DFT results

Au1 Cu4 Y1 (space group F4̄3m), biaxially strained by +1.5% in the (001) plane by SevenNet-l3i5 (machine-learned potential) -> energy relative to the unstrained cell 2.924 meV/atom, mean in-plane stress, positive in tension 2.021 GPa
Ba3 Hf1 O9 Ti2 (space group P4mm), biaxially strained by -3.6% in the (001) plane by DFT (PBE) (remark: doubtful) -> energy relative to the unstrained cell 22.82 meV/atom
Br4 Cd1 Hg1 (space group P4̄m2), biaxially strained by +2% in the (001) plane by PET-MAD-S 1.6+D3(BJ) (machine-learned potential) -> energy relative to the unstrained cell 1.744 meV/atom, mean in-plane stress, positive in tension 0.378 GPa
β-quartz SiO₂, biaxially strained by -1% in the (0001) plane by non-SCC DFTB (tight binding) -> energy relative to the unstrained cell 1.122 meV/atom, mean in-plane stress, positive in tension -1.378 GPa
C1 N2 Ti3 (space group C2/m), -3% equibiaxial strain in (001), other strain components zero by GFN1-xTB (tight binding) -> energy relative to the unstrained cell 31.17 meV/atom, mean in-plane stress, positive in tension -19.73 GPa
Si3 Sr5 (space group I4/mcm), +1.5% equibiaxial strain in (001), other strain components zero by PET-OMat-S (machine-learned potential) -> energy relative to the unstrained cell 2.948 meV/atom, mean in-plane stress, positive in tension 1.018 GPa
PtSSe, sheet, +0.8% biaxial strain in its plane by MS2 -> energy relative to the unstrained cell 1.430 meV/atom, mean in-plane stress, positive in tension 0.838 N/m
Ti2RuFeO6 (space group R3), -2.25% uniaxial strain along [11-20] by PET-MAD-S 1.6 (machine-learned potential) -> energy relative to the unstrained cell 2.146 meV/atom, uniaxial stress, positive in tension -3.260 GPa
CdZnO2 (space group P3m1), -3% uniaxial strain along [0001] by SevenNet-l3i5 (machine-learned potential) -> energy relative to the unstrained cell 4.107 meV/atom, uniaxial stress, positive in tension -2.799 GPa
Al4TeSeS2 (space group P3m1), +1.5% biaxial strain in the (0001) plane by PBE+D3 -> energy relative to the unstrained cell 3.747 meV/atom, mean in-plane stress, positive in tension 1.571 GPa
Bi1 Sb1 Te3 (space group P2₁/m), +1% equibiaxial strain in (001), other strain components zero by DFT-LDA -> energy relative to the unstrained cell 1.892 meV/atom, mean in-plane stress, positive in tension 0.931 GPa
Ge3 O8 Sn1 (space group C2/m), -0.5% axial strain in the [001] direction by PET-OMat-S+D3(BJ) (machine-learned potential) -> energy relative to the unstrained cell 0.143 meV/atom, uniaxial stress, positive in tension -0.843 GPa